Simulation summary

K2Bi2SeS3 (No. 1)
functional: r2SCAN+rVV10
volume: 29.9 Å³/atom